First-principles data

Crystal & Space group & Theory & Result & measured \\
\hline
cubic TiO2 & Fd-3m & r2SCAN meta-GGA & crystal density 3.63 g/cc; decomposition energy (negative if stable) 198 meV per atom; cohesive energy per atom 6.58 eV atom⁻¹ & TiO2 (rutile, P42/mnm): density 4.2 g/cm³ (293 K), cohesive energy 6.63 eV per atom \\
orthorhombic Mg2In3As3Te2 & Imm2 & r2SCAN+rVV10 & donor level depth EC − ED (hydrogenic model) 9.8 meV; hydrogenic donor radius 65.1 Å; static dielectric constant for point-charge screening 11.3 & - \\